Calculated properties

crystal & symmetry & case & theory & remark & ΔE$_{sub}$ [eV] \\
\hline
MgCu3S2Se2 & P3m1 & Ga substituting for Mg, 1 in 4 & r²SCAN+SOC & doubtful: it includes the strain energy of another functional's geometry & 0.5 \\